amorphous InGaZnO4 of low density (4.75 g/cm³), In atom (bonded to 5 O at 2.09 to 2.13 Å), defect-free, quenched sample 3
functional: LAK on r2SCAN geometries
remark: such values missed their lab check, which had only other elements; a learned potential made the glass
¹¹⁵In NQCC (C_Q): 175 MHz

wurtzite GaN (P6$_3$mc, no. 186), O$_{\mathrm{N}}$–Li$_{\mathrm{Ga}}$ center, lowest formation energy configuration for each q
functional: DD-r2SCAN
remark: not checked against measurements
lowest principal value of the elastic dipole tensor for q = +1, E$_F$ = E$_{VBM}$ (positive = expansive): 0.5 eV
intermediate principal component of the defect elastic dipole in charge state +1, Fermi energy at the valence-band maximum, positive for a defect that expands the host: 4.1 eV
maximum principal elastic dipole, charge +1, E$_F$ − E$_{VBM}$ = 0 (positive for expansion): 8.3 eV